Crystal; Space group; System; Theory; Remark; Result; experimental value
Sr₄AsBiO; #107; in the Sr₄SbBiO lattice; PBEsol; doubtful; "mean electronic relative permittivity 8.984; long-wavelength refractive index (mean over directions) 2.997"; -
MgPtRhIn; F-43m; -; HSE06; -; volume 16.0 Å³/atom; -
tantalum molybdenum tungsten nitride TaMo₂WN₂; #99; -; PBEsol+DMFT; -; "largest lasting moment of a d shell in the paramagnet 0.098 μB; largest instantaneous moment of a d shell 1.711 μB; mass enhancement of the quasiparticles 1.049"; -
intermetallic YScPt₄Zn₆; #71; -; MACE-MPA-0 (machine-learned potential); -; bulk modulus 119 GPa; -
NaZnSeH; #166; biaxial ε_∥ = +0.75%, (112̄0) plane; PBEsol; -; static dielectric constant 10.6; -
β-BaHfP₂O₈; -; biaxial ε_∥ = +1.5%, (0001) plane; MACE-MPA-0 (machine-learned potential); -; "energy relative to the unstrained cell 4.443 meV/atom; mean in-plane stress, positive in tension 2.985 GPa"; -
tungsten aluminum oxide WAlO₄; #65; biaxial ε_∥ = +3.6%, (010) plane; MACE-MPA-0 (machine-learned potential); "doubtful: it relaxed to a cell whose proportions differ from the given one's by over 8%; without LO-TO splitting"; highest zone-center phonon frequency 682 cm-1; -
rhenium diboride (ReB₂); #166; -; PBEsol; -; density of states within about 0.2 eV of the Fermi level 0.276 states/eV per atom; -
orthorhombic yttrium orthoaluminate; -; +2.4% uniaxial deformation along [100], cell otherwise fixed; PBEsol; -; static dielectric constant 17.9; unstrained YAlO3 (Pnma): static permittivity = 16 (298 K)
InAlPAs; #25; -; M05; -; computed smallest direct gap 2.463 eV; -
Ga₃AlPAs₃; #160; -; PET-OMAD-S (machine-learned potential); -; lowest optical phonon at the zone centre (negative if imaginary) 45.61 cm⁻¹; -
Fe₂Co₄NiPtB₄; #38; -; rMS-RPBEl; -; net magnetic moment 0.91 μB/atom; -
yttrium silver platinum phosphide Y₂Ag₅PtP₂; #42; -; PBEsol; -; "longitudinal speed of sound in a polycrystal 4.203 km/s; transverse speed of sound in a polycrystal 2.052 km/s; elastic Debye temperature 258.9 K"; -
radium bismuth oxide RaBi₂O₆; #162; -; LDA; -; computed smallest direct gap 1.420 eV; -
cesium silver aluminum chloride Cs₂AgAlCl₆; #225; -; HSE06+BSE; -; "binding energy of the lowest direct exciton 0.833 eV; refractive index at 589 nm with excitons 1.908"; -
Mg2YAg3; P4/mmm; -; PBEsol; -; volume 19.4 Å³/atom; -